First-principles data

otherwise H-passivated Ge(001)-2×1 surface, reaction Ge2H6(g) → GeH3* + GeH3* (dissociative adsorption; GeH3 goes to the Ge atom and GeH3 to the Sn atom) at neighbouring atoms of two dimers in one row (bare Ge and bare Sn), A = 2.56 nm² per surface cell by r2SCAN+rVV10 → bond distance of the new Ge-Ge bond in the product state 2.42 Å, length of the newly formed Ge-Sn bond in the product 2.61 Å